Computed values

| Compound | Space group | System | Method | Remark | Result |
|---|---|---|---|---|---|
| Ru3GeSi2 (110) surface | P4/mmm, tetragonal | 4.2 Å film | r2SCAN | - | nearest-neighbor distance averaged over all atoms 2.459 Å; film thickness (nucleus to nucleus) 2.271 Å; smallest interatomic separation 2.434 Å |
| Sc3C (11-20) surface | R-3m, rhombohedral | 8.2 Å film | r2SCAN | - | nearest-neighbor distance averaged over all atoms 2.403 Å; film thickness (nucleus to nucleus) 6.551 Å; smallest interatomic separation 2.111 Å |
| CuInS2 (copper indium sulfide) | - | thin film exposing the (010) face, about 8 Å thick (on the ordered crystal's own axes), with Te for the outermost S | PBEsol | - | nearest-neighbor distance averaged over all atoms 2.342 Å; z_max − z_min of the atomic positions 7.179 Å; substituent–host nearest-neighbor distance in the film 2.501 Å |
| Ti4Mo | I4/m | (100) surface, 10.7 Å film | r2SCAN | - | nearest-neighbor distance averaged over all atoms 2.639 Å; film thickness (nucleus to nucleus) 9.633 Å; smallest interatomic separation 2.579 Å |
| Y2CrMoCSi2 (010) surface | Cm, monoclinic | 9.3 Å film | r2SCAN | - | nearest-neighbor distance averaged over all atoms 2.224 Å; film thickness (nucleus to nucleus) 7.787 Å; smallest interatomic separation 1.822 Å |
| Ta2Mo2C3 | C2/m | (010) surface, 4.6 Å film | r2SCAN | - | nearest-neighbor distance averaged over all atoms 2.060 Å; film thickness (nucleus to nucleus) 3.266 Å; smallest interatomic separation 2.016 Å |
| Ti2Co7 (001) surface | Fmmm, orthorhombic | 11.6 Å film | PBEsol | - | nearest-neighbor distance averaged over all atoms 2.345 Å; film thickness (nucleus to nucleus) 9.791 Å; smallest interatomic separation 2.192 Å |
| Ti5ZnSb2 | I4/mcm | (101) surface, 11.4 Å film | r2SCAN | - | nearest-neighbor distance averaged over all atoms 2.690 Å; film thickness (nucleus to nucleus) 10.22 Å; smallest interatomic separation 2.533 Å |
| W3Mo4 (110) surface | C2/m, monoclinic | 8.6 Å film | r2SCAN | - | nearest-neighbor distance averaged over all atoms 2.609 Å; film thickness (nucleus to nucleus) 7.684 Å; smallest interatomic separation 2.533 Å |
| rutile-type chromium dioxide (100) surface | - | 8.8 Å film | r2SCAN | - | nearest-neighbor distance averaged over all atoms 1.842 Å; film thickness (nucleus to nucleus) 8.440 Å; smallest interatomic separation 1.780 Å |
| ScMnSi (100) surface | P4/nmm, tetragonal | 9.4 Å film | PBEsol | - | nearest-neighbor distance averaged over all atoms 2.485 Å; film thickness (nucleus to nucleus) 7.373 Å; smallest interatomic separation 2.362 Å |
| ScInGa2N4 | C2/m | (010) surface, 4.7 Å film | r2SCAN | - | nearest-neighbor distance averaged over all atoms 2.074 Å; film thickness (nucleus to nucleus) 3.478 Å; smallest interatomic separation 1.999 Å |
| ordered PtS0.75Se0.75Te0.5 | Cm, monoclinic | ultrathin sheet, 1 layer | r²SCAN+D3(BJ) | - | nearest-neighbor distance averaged over all atoms 2.486 Å; z_max − z_min of the atomic positions 8.319 Å; lattice parameter a 3.705 Å; lattice parameter b 6.405 Å |
| Ta4Rh5 | I4/mmm | (100) surface, 8.4 Å film | r2SCAN | - | nearest-neighbor distance averaged over all atoms 2.562 Å; film thickness (nucleus to nucleus) 7.221 Å; smallest interatomic separation 2.482 Å |
| Cr8Co | I4/mmm | (100) surface, 8.4 Å film | r2SCAN | doubtful | nearest-neighbor distance averaged over all atoms 2.468 Å; film thickness (nucleus to nucleus) 7.369 Å; smallest interatomic separation 2.430 Å |
| RhCo2NiAl4 (10-10) surface | R-3m, rhombohedral | 5.9 Å film | PBEsol | - | nearest-neighbor distance averaged over all atoms 2.393 Å; film thickness (nucleus to nucleus) 4.669 Å; smallest interatomic separation 2.269 Å |
| RhGe (rhodium germanide) | Pnma, orthorhombic | (001)-oriented surface, 12.9 Å film | r2SCAN | - | nearest-neighbor distance averaged over all atoms 2.449 Å; film thickness (nucleus to nucleus) 11.57 Å; smallest interatomic separation 2.426 Å |
| LiCl (lithium chloride) | P63/mmc, hexagonal | (10-10)-oriented surface, 12.3 Å film | HSE06 | - | nearest-neighbor distance averaged over all atoms 2.499 Å; film thickness (nucleus to nucleus) 11.16 Å; smallest interatomic separation 2.445 Å |
| TaAu5 (10-10) surface | P-62m, hexagonal | 8.5 Å film | r2SCAN | - | nearest-neighbor distance averaged over all atoms 2.731 Å; film thickness (nucleus to nucleus) 7.064 Å; smallest interatomic separation 2.697 Å |
| Ti4C3Bi | R-3m | (11-20) surface, 4.7 Å film | r2SCAN | - | nearest-neighbor distance averaged over all atoms 2.166 Å; film thickness (nucleus to nucleus) 4.043 Å; smallest interatomic separation 1.915 Å |
| L12 trinickel silicide (311) surface | - | 7.3 Å film | r2SCAN | - | nearest-neighbor distance averaged over all atoms 2.322 Å; film thickness (nucleus to nucleus) 6.138 Å; smallest interatomic separation 2.263 Å |
| NaLuO2 (10-10) surface | R-3m, rhombohedral | 3.8 Å film | r2SCAN | - | nearest-neighbor distance averaged over all atoms 2.162 Å; film thickness (nucleus to nucleus) 3.919 Å; smallest interatomic separation 2.054 Å |
| TiMo2Al (110) surface | F-43m, cubic | 6.6 Å film | r2SCAN | - | nearest-neighbor distance averaged over all atoms 2.655 Å; film thickness (nucleus to nucleus) 4.627 Å; smallest interatomic separation 2.545 Å |
| Fr2MoOCl5 (100) surface | I4mm, tetragonal | 14.5 Å film | HSE06 | - | nearest-neighbor distance averaged over all atoms 2.516 Å; film thickness (nucleus to nucleus) 14.33 Å; smallest interatomic separation 1.662 Å |